DFT results

Compound	Symmetry	Case	Method	Remark	Calculated band gap E_g [eV]
elemental fluorine (F)	R-3m, #166	at 1 GPa	LC-ωPBE	doubtful: the result may owe much to the strain of another method's geometry	11.92
CaZrBi2	R-3m	+2.4% uniaxial strain along [1-100]	HSE12s	-	0.00
AuLiIn2O4	P-6m2, #187	at 4 GPa	HSE06	-	0.96
Mg3Ga3Si2TaO14	P321	-	HSE06	-	5.41
PtTe5	P2/m, #10	+3.38% shear strain between [010] and [100]	HSE06	-	0.00
Sc4RhPd3	P4/mmm, #123	-	PBEsol+SOC	-	0.00
AgAt	F-43m	-	LAK	-	0.78
Ge3Si2C	I-4m2, #119	at 5 GPa	LDA	-	0.00
RbLi2SbBr6	R-3, #148	-1.6% biaxial strain in the (0001) plane	DSH	-	4.99
Ru3CoNi2	Pmmm, #47	-	LDA (VWN)	-	0.00
YAuAgAl	Imm2	-	HISS	-	0.00
MoPt3Al2	P4/mmm, #123	-	WC	-	0.00
Mg2AlGa3O8	R-3m	+1.5% shear strain between [11-20] and [1-100]	r2SCAN	-	4.34
Ti2Sn	P-62m	-	HSE06	-	0.00
WCu2	I4/mmm, #139	on the lattice of TaCu2	r2SCAN	-	0.00
La2Ni2SiAs	P-6m2	-	HSE06	-	0.00
Cs2Sn2Cl5I	Amm2, #38	-	EV93	-	1.64
VHfCN	P4/nmm	-	HISS+SOC	-	0.00
Sc4SiSeS2	P2/m, #10	-	AM05	-	0.00
B3N2As	I-4m2, #119	-1.2% uniaxial strain along [001]	HSE06	-	1.81
Pb2MgSSe2	Imm2, #44	on the lattice of Pb2CdSSe2	HSE06	-	1.18
Ba3PtAu2As3	R32, #155	-	HSE03	-	0.00
MoAl	Cm, #8	-	BEEF-vdW	-	0.00
Sn2SeTe	R-3m, #166	on the lattice of Pb2SeTe	HSE06	-	0.28
Na2SrSiO4	I-42m	-	DD-RSH-CAM	-	7.76
YTaAs	I4/mmm, #139	+1.5% biaxial strain in the (001) plane	LDA	-	0.00
SnSbO2I	I4mm	-	HSE06	-	2.02
Rb2PdF5	P4/mmm, #123	-1.2% biaxial strain in the (100) plane	rev-vdW-DF2	-	0.00
Fe3GaSn2	P6/mmm, #191	-	HSE12	-	0.00
RbAsCl3F	P1, #1	-4.5% biaxial strain in the (001) plane, other dimensions held	r²SCAN0	-	5.47
CdAlGaSe3Te	P1, #1	+3% biaxial strain in the (100) plane, other dimensions held	LDA	-	1.42
HfSn4S10	C2/m, #12	-	WC	-	0.73